{"compound": "Zr3S4Te2", "space_group": "C2/m, monoclinic", "method": "r2SCAN+D3(BJ)", "average DOS within approximately ±0.2 eV of the Fermi level [states/eV per atom]": 0.125}
{"compound": "MnPdNi", "space_group": "C2/m, monoclinic", "method": "r2SCAN meta-GGA", "average DOS within approximately ±0.2 eV of the Fermi level [states/eV per atom]": 0.507, "spin polarization ratio near the Fermi energy [%]": -43.25, "max. atomic spin moment ms [μ_B]": 3.918}
{"compound": "Zr3O", "space_group": "P6322, hexagonal", "system": "at 20 GPa", "method": "GGA-PBEsol", "average DOS within approximately ±0.2 eV of the Fermi level [states/eV per atom]": 0.590}
{"compound": "Pt4Mn3Fe", "space_group": "I4/mmm", "system": "on the lattice of Ni4Mn3Fe", "method": "r2SCAN meta-GGA", "remark": "doubtful: it relaxed to a cell whose proportions differ from the given one's by over 8%", "average DOS within approximately ±0.2 eV of the Fermi level [states/eV per atom]": 0.503, "spin polarization ratio near the Fermi energy [%]": -56.98, "G_Hill [GPa]": 88.04, "isotropic Young's modulus in the Voigt–Reuss–Hill (VRH) scheme [GPa]": 246.6, "C11 [GPa]": 502.7, "C12 [GPa]": 314.8}
{"compound": "NbIr2Co", "space_group": "Amm2", "method": "GGA-PBEsol", "average DOS within approximately ±0.2 eV of the Fermi level [states/eV per atom]": 0.594, "G_Hill [GPa]": 170.6, "isotropic Young's modulus in the Voigt–Reuss–Hill (VRH) scheme [GPa]": 433.5, "Poisson's ratio from the Hill-averaged bulk and shear moduli": 0.270, "longitudinal sound velocity vl (polycrystalline) [km/s]": 5.790, "vt (polycrystal) [km/s]": 3.248}
{"compound": "TaZnPd6", "space_group": "P-6m2, hexagonal", "method": "r2SCAN+rVV10", "average DOS within approximately ±0.2 eV of the Fermi level [states/eV per atom]": 0.271}
{"compound": "SrPtPb", "space_group": "P63/mmc, hexagonal", "method": "SCAN+rVV10", "average DOS within approximately ±0.2 eV of the Fermi level [states/eV per atom]": 0.449}
{"compound": "Ru5CoNi2", "space_group": "I4/mmm, tetragonal", "system": "at 8 GPa", "method": "r2SCAN meta-GGA", "average DOS within approximately ±0.2 eV of the Fermi level [states/eV per atom]": 1.015, "spin polarization ratio near the Fermi energy [%]": 4.47, "max. atomic spin moment ms [μ_B]": 1.651}
{"compound": "Hf3FeIr2", "space_group": "P4/mmm, tetragonal", "method": "GGA-PBEsol", "average DOS within approximately ±0.2 eV of the Fermi level [states/eV per atom]": 0.701, "spin polarization ratio near the Fermi energy [%]": 27.50, "max. atomic spin moment ms [μ_B]": 0.980}
{"compound": "L12 Pt3Ga", "system": "+6.75% shear strain between [110] and [001]", "method": "DFT-LDA", "average DOS within approximately ±0.2 eV of the Fermi level [states/eV per atom]": 0.641, "Fermi-surface average of vF [10⁵ m/s]": 3.539, "E_strained − E_unstrained [meV atom⁻¹]": 24.11, "shear stress τ [GPa]": 7.825}
{"compound": "Hf3ScAs2", "space_group": "P-4m2, tetragonal", "method": "GGA-PBEsol", "average DOS within approximately ±0.2 eV of the Fermi level [states/eV per atom]": 0.681}
{"compound": "LuGaSn2", "space_group": "P4/nmm, tetragonal", "method": "MS-PBEl", "average DOS within approximately ±0.2 eV of the Fermi level [states/eV per atom]": 0.414}
{"compound": "Sr2Au6Ge", "space_group": "Fm-3m, cubic", "system": "on the lattice of Sr2Au6Sn", "method": "TPSS", "average DOS within approximately ±0.2 eV of the Fermi level [states/eV per atom]": 0.330}
{"compound": "ordered Hf0.5Zr1.5NiGeSi", "space_group": "Cm, monoclinic", "system": "at 10 GPa", "method": "OFR2", "average DOS within approximately ±0.2 eV of the Fermi level [states/eV per atom]": 0.553}
{"compound": "Al2B2P3Sb", "space_group": "P3m1, trigonal", "method": "OFR2", "average DOS within approximately ±0.2 eV of the Fermi level [states/eV per atom]": 0.194}
{"compound": "ScRuZn5", "space_group": "P4/mmm, tetragonal", "system": "-1.2% biaxial strain in the (001) plane", "method": "r2SCAN meta-GGA", "average DOS within approximately ±0.2 eV of the Fermi level [states/eV per atom]": 0.552, "E_strained − E_unstrained [meV atom⁻¹]": 1.353, "avg. in-plane stress (+ = tension) [GPa]": -0.997}
{"compound": "PdAlCl6", "space_group": "P-1", "system": "on the lattice of PdGaCl6", "method": "r2SCAN meta-GGA", "remark": "doubtful: the average over energy may be far from the value at the Fermi level itself, and can even change the other way", "average DOS within approximately ±0.2 eV of the Fermi level [states/eV per atom]": 0.656}
{"compound": "LaCo", "space_group": "P63/mmc", "system": "+0.5% biaxial strain in the (0001) plane", "method": "r2SCAN meta-GGA", "average DOS within approximately ±0.2 eV of the Fermi level [states/eV per atom]": 0.599, "Fermi-surface average of vF [10⁵ m/s]": 4.331, "spin polarization ratio near the Fermi energy [%]": 17.48, "max. atomic spin moment ms [μ_B]": 1.216}
{"compound": "ScZr2Au3Al3", "space_group": "Amm2, orthorhombic", "system": "-1% biaxial strain in the (001) plane", "method": "GGA-PBEsol", "average DOS within approximately ±0.2 eV of the Fermi level [states/eV per atom]": 0.393, "E_strained − E_unstrained [meV atom⁻¹]": 2.512, "avg. in-plane stress (+ = tension) [GPa]": -2.257}
{"compound": "ordered PbGe0.4Sn0.6", "space_group": "Imm2, orthorhombic", "system": "+2% biaxial strain in the (010) plane, other dimensions held", "method": "r2SCAN meta-GGA", "average DOS within approximately ±0.2 eV of the Fermi level [states/eV per atom]": 0.215, "E_strained − E_unstrained [meV atom⁻¹]": 6.860, "avg. in-plane stress (+ = tension) [GPa]": 1.579}
{"compound": "Ta", "space_group": "Im-3m", "system": "-0.5% biaxial strain in the (111) plane", "method": "GGA-PBEsol", "average DOS within approximately ±0.2 eV of the Fermi level [states/eV per atom]": 1.325, "Fermi-surface average of vF [10⁵ m/s]": 6.095, "E_strained − E_unstrained [meV atom⁻¹]": 0.897, "avg. in-plane stress (+ = tension) [GPa]": -1.642}
{"compound": "Mn5Pt", "space_group": "Pmmm, orthorhombic", "system": "on the lattice of Mn5Co", "method": "TASK", "average DOS within approximately ±0.2 eV of the Fermi level [states/eV per atom]": 0.817}
{"compound": "Ni3In4Sn", "space_group": "P4mm, tetragonal", "system": "+0.75% uniaxial strain along [110]", "method": "r2SCAN meta-GGA", "remark": "doubtful", "average DOS within approximately ±0.2 eV of the Fermi level [states/eV per atom]": 0.464}
{"compound": "Hf2Ti2Al3", "space_group": "P6/mmm, hexagonal", "system": "+3% uniaxial strain along [1-100]", "method": "LAK", "average DOS within approximately ±0.2 eV of the Fermi level [states/eV per atom]": 0.407}